DFT results

Within optB88-vdW//rev-vdW-DF2, the reaction H2* + F* → HF* + H* on Mo(110) precovered with 8.0 O per nm² (periodic surface cell of 1.12 square nanometres) (remark: the same calculation in rev-vdW-DF2 missed its lab check on clean surfaces' barriers) is found to have a ΔE‡ from the separately adsorbed reactants of 0.99 eV and an E_TS − E(separately adsorbed products) of 0.53 eV.
the surface reaction CHCHCCHCHO(ads) + O(ads) → CCHCCHCHO(ads) + OH(ads) on Ru(0001) was studied in r2SCAN+rVV10//rev-vdW-DF2 (remark: the same calculation in rev-vdW-DF2 missed its lab check), where its ΔE‡ from the separately adsorbed reactants equals 1.58 eV.
Within RPBE//rev-vdW-DF2, IrCl(CO)3* + Si(CH3)3* → Ir(CO)3* + SiCl(CH3)3* on Ir(111) is found to have a ΔE‡ from the separately adsorbed reactants of 1.26 eV.
Within r2SCAN+rVV10//rev-vdW-DF2, the reaction C6H6* + O* → cyclo[CCHCHCHCHCH]* + OH* on Rh(111) (remark: the same calculation in rev-vdW-DF2 missed its lab check; the slab's lower magnetic state isn't used) is found to have a ΔE‡ from the separately adsorbed reactants of 1.81 eV.
Within RPBE//rev-vdW-DF2, the reaction Sc(C2H5)Cp2* + H* → ScCp2* + C2H6* on Al/Sc-terminated Al3Sc(111) is found to have a ΔE‡ from the separately adsorbed reactants of 0.84 eV.
Within rev-vdW-DF2, the reaction Ti(N(CH3)2)2(C2H5)Cl* + H* → Ti(N(CH3)2)2Cl* + C2H6* on Al-terminated γ-TiAl(110) (remark: this method missed its lab check) is found to have a ΔE‡ from the separately adsorbed reactants of 1.14 eV.
Mo(OH)* + H* → Mo* + H2O* on an Si-terminated tetragonal-phase MoSi2(112) slab was studied in r2SCAN+rVV10//rev-vdW-DF2 (remark: the same calculation in rev-vdW-DF2 missed its lab check; the saddle is only one stage's, and another may be higher; DFT didn't follow the whole path), where its ΔE‡ from the separately adsorbed reactants equals 1.81 eV.